DFT results

[hybrid DFT (HSE06)] ZrPd14Bi (space group P4/mmm), neutral Bi-on-Pd antisite (site 2 of 5), 32-atom cell: D(E) averaged from about 0.4 eV below to about 0.4 eV above EF = 0.430 states/eV per atom
[r2SCAN+SOC] orthorhombic Mo2Ir5Pt (space group Amm2), W_Mo center (site 2 of 2), 1 out of 8 (remark: doubtful: it includes the strain energy of another functional's geometry): substitution energy E_sub = 0.01 eV
[rev-vdW-DF2] TaPd5Al4 (space group P4/mmm) (remark: doubtful: it includes the strain energy of another functional's geometry): E_form = -0.74 eV atom⁻¹
[DFT-PBEsol] cubic PdGa (space group P213): D(E) averaged from about 0.4 eV below to about 0.4 eV above EF = 0.284 states/eV per atom
[DFT-PBEsol] orthorhombic ZnSi2O5 (space group Cmcm): calculated energy band gap = 3.66 eV
[hybrid DFT (HSE06)] trigonal Pb2Hg2SeS3 (space group P3m1): atomic volume = 27.7 Å³ per atom
[hybrid DFT (HSE06)] Mo4Co3 (space group P6/mmm): D(E) averaged from about 0.4 eV below to about 0.4 eV above EF = 0.620 states/eV per atom
[vdW-DF] tetragonal ScNi2Au (space group P4/mmm), V_Au^0 center, 32-atom supercell, referenced to the pure elements (remark: doubtful: it includes the strain energy of another functional's geometry): ΔEf = 1.26 eV
[DFT (r2SCAN)] tetragonal LaSc5Rh4(101) surface (space group P4/mmm), 12.6-Å-thick slab: E_surf = 1.75 J/m^2
[DFT-PBEsol] orthorhombic MnFe6Al5(010) surface (space group Cmmm), 12.0-Å-thick slab: D(E) averaged from about 0.2 eV below to about 0.2 eV above EF = 1.167 states/eV per atom, spin polarisation near the Fermi level = -13.60 %, maximum spin magnetic moment on a single atom = 1.883 μ_B
[rVV10] rhombohedral Pt3Se4 (space group R-3m), I_Se center (site 2 of 2), 1 out of 16: substitution energy E_sub = 0.06 eV
[EAM (force field)] Fe2CoNi (space group Pmmm): B0 = 140 GPa
[DFT-PBEsol] triclinic Ag2SnAsSe4 (space group P1), V_Ag^0 center (site 1 of 2), 32-atom supercell, referenced to the pure elements: ΔEf = 0.31 eV
[TASK] monoclinic ordered Sn0.2Ge0.6Si0.2 (space group Cm): calculated largest spacing between adjacent energy levels near the Fermi level = 0.663 eV, calculated ε(lowest unoccupied) − ε(highest occupied) = 0.663 eV
[hybrid DFT (HSE06)] orthorhombic Y3Ir(100) surface (space group Pnma), 10.7-Å-thick slab: D(E) averaged from about 0.2 eV below to about 0.2 eV above EF = 1.051 states/eV per atom
[DFT-PBEsol] monoclinic ordered PbSe0.5Te0.5 (space group C2/m): E_form = -0.44 eV atom⁻¹
[HSEsol] hexagonal MgSc2N(11-20) surface (space group P63/mmc), 4.8-Å-thick slab (remark: doubtful: it includes the strain energy of another functional's geometry): E_surf = 1.51 J/m^2
[r2SCAN+rVV10] tetragonal HfPt6Cu (space group P4/mmm), Zn_Cu center, 1 out of 4: substitution energy E_sub = -1.10 eV
[SevenNet-l3i5 (machine-learned potential)] hexagonal Y2Pt3Cu(10-10) surface (space group P63/mmc), 14.1-Å-thick slab: E_surf = 1.09 J/m^2
[PET-OMAD-S (machine-learned potential)] orthorhombic Al2BAs3 (space group Imm2): atomic volume = 19.5 Å³ per atom
[DFT-PBEsol] tetragonal Co4Pt4Ni (space group I4/mmm): elastic constant C13 = 204.9 GPa, elastic constant C33 = 329.7 GPa, elastic constant C44 = 143.0 GPa, maximum spin magnetic moment on a single atom = 1.839 μ_B, νH = 0.317, aggregate compressional wave velocity VP = 5.008 km/s
[DFT (r2SCAN)] Ni3C (space group R-3c), Zn substituting for Ni, 1 in 24: lattice parameter a = 4.573 Å, unit-cell edge length c = 12.84 Å, average bond length at the dopant site (2 nearest neighbors) = 2.088 Å, lattice volume change on a per-atom basis = 1.175 %
[hybrid DFT (HSE06)] monoclinic La6Co2N(010) surface (space group C2/m), 3.8-Å-thick slab (remark: doubtful: it includes the strain energy of another functional's geometry): E_surf = 0.72 J/m^2
[DFT (r2SCAN)] tetragonal Cd4Sn4SeS5Te2 (space group I4mm): E_form = -0.44 eV atom⁻¹
[EAM (force field)] Ta (space group Im-3m), (001) surface, 8.2 Å film: E_surf = 2.28 J/m^2 [measured: Ta (Im-3m): mean surface energy 2.5 J/m² (solid-vapor, at the melting point)]
[rSCAN] hexagonal V2Ru3Ir3 (space group P-6m2), neutral vanadium on the ruthenium site, 24-atom host supercell: D(E) averaged from about 0.4 eV below to about 0.4 eV above EF = 0.814 states/eV per atom
[DFT (r2SCAN)] Mg3HfNi4 (space group P4/mmm), (110) surface, 6.5 Å film: average nearest-neighbor distance = 2.568 Å, vertical distance between the film's topmost and bottommost nuclei = 4.536 Å, separation of the closest pair of atoms = 2.473 Å
[DFT (r2SCAN)] SrAg3Se3 (space group R-3), neutral B interstitial, 28-atom cell: D(E) averaged from about 0.4 eV below to about 0.4 eV above EF = 0.307 states/eV per atom
[TASK] trigonal BaFeO6I (space group P312) (remark: not the ground state): magnetic moment per atom = 0.56 Bohr magnetons per atom
[DFT (LDA)] MnAl2Ge, (001) film, about 8 Å thick (on the ordered crystal's own axes): magnetic moment per atom = 0.00 Bohr magnetons per atom
[hybrid DFT (HSE06)] monoclinic Sr3Pd7Al2 (space group C2/m), Pd_Al^0 center, 36-atom host supercell: D(E) averaged from about 0.4 eV below to about 0.4 eV above EF = 0.288 states/eV per atom
[optPBE-vdW] triclinic GeSiC (space group P1): D(E) averaged from about 0.4 eV below to about 0.4 eV above EF = 0.147 states/eV per atom